Computed values

ThRu3C (thorium ruthenium carbide) in Pm-3m by the Boltzmann equation for a metal (r²SCAN, scaled by Ziman's formula, with PBEsol's spin-orbit correction) -> Ziman resistivity ρ_e-ph at T = 77 K (r²SCAN plus SOC correction, if any) 1.97 μΩ·cm
scandium phosphate in Cmcm by Boltzmann equation in the hybrid HSE06 -> relative coherence contribution to the lattice thermal conductivity at 300 K (HSE06) 3.95 %, κ_ph anisotropy ratio (max/min, 300 K, HSE06-BTE) 1.70, lattice contribution to the thermal conductivity at 300 K, minimized over direction (Boltzmann equation, HSE06 hybrid functional) 6.74 W/m-K, HSE06 average phonon linewidth-to-frequency ratio at 300 K 1.8 %, direction-averaged lattice thermal conductivity κ_lat at 300 K from the HSE06 phonon BTE 9.08 W/m-K
germanium diselenide in C2/c by DFT-HSE06 -> calculated energy band gap 1.92 eV; vs measured: GeSe2 (amorphous): optical gap = 2.24 eV (298 K, approximate)
B33 HfPt in Cmcm, (131) surface by DFT-r2SCAN -> surface energy per unit area 1.99 J m-2
Ga2PbTe (gallium lead telluride) in I-42d by r²SCAN+rVV10 -> mean atomic volume 30.9 Å³/atom
zirconium carbosulfide MAX phase (10-11) by DFT-r2SCAN -> surface energy per unit area 2.01 J m-2
Bi4MgTe7 (bismuth magnesium telluride) in P-3m1, (10-12) surface plane by DFT-r2SCAN -> surface energy per unit area 0.33 J m-2
Sc2HfN3 in C2/m, (131) surface by DFT-r2SCAN -> work function Φ 1.99 eV
BaCuScSe3 (barium copper scandium selenide) in Cmcm by DFT-r2SCAN -> volumetric mass density 5.53 g/cm3, formation energy ΔE_cp relative to the most competing phases -56 meV per atom, cohesive energy (E_coh) 4.66 eV per atom
CuTaO3 in C2/m by HSE06, on the structure from r²SCANh -> HSE06 electronic dielectric constant 4.25
Zr3AlO in Cmcm by r²SCAN+rVV10 -> calculated energy band gap 0.00 eV
Y2CO in R-3m by DFT-HSE06 -> calculated energy band gap 0.37 eV